r2SCAN+rVV10 predicts that substitutional Nb on the Bi site (NbBi) in rhombohedral dibismuth tritelluride in R-3m (remark: the spin is unsure) has an on-site magnetic moment of Nb in the -1 charge state, integrated over the PAW sphere of 1.82 μ_B.